First-principles data

1. LaCl3(s) (space group P63/m), etch reaction LaCl3(s) + en(g) → LaCl3(en)(g) (en = ethylenediamine): RPBE//r2SCAN+rVV10 (remark: only r2SCAN+rVV10 has a lab check's verdict) overall reaction energy per atom removed -0.01 eV
2. CuCl2(001), reaction Cu* + 2 Cl* + 2 NH3(g) → Cu vacancy + Cu(NH2)2(g) + 2 HCl(g) at a top Cu atom (originally bonded to 4 Cl), 1.67 nm² cell: rev-vdW-DF2//r2SCAN+rVV10 (remark: r2SCAN+rVV10 missed its lab check on which materials etch; a lower magnetic state may exist; its electronic state is in doubt) overall reaction energy per atom removed 4.11 eV
3. CdF2(s) (space group Fm-3m), etch reaction CdF2(s) + HNMe2(g) → CdF(NMe2)(g) + HF(g): rev-vdW-DF2//r2SCAN+rVV10 (remark: only r2SCAN+rVV10 has a lab check's verdict) overall reaction energy per atom removed 3.04 eV
4. α-AlF3(01-12) at its sixfold site, reaction Al* + 3 F* + 2 SiI4(g) → Al vacancy + AlFI2(g) + 2 SiFI3(g) at a top Al atom (originally bonded to 6 F), 1.92 nm² cell: r2SCAN+rVV10 (remark: this method missed its lab check on which materials etch) overall reaction energy per atom removed 5.26 eV